First-principles data

Formula  Symmetry  Case  Theory  Mean outward NN displacement Δr around the defect [Å]  Maximum atomic displacement in the host lattice [Å]
AsCu4LaP2  P4/nmm, tetragonal  neutral V_{La} center, supercell size: 32 atoms  r2SCAN  -0.062  0.216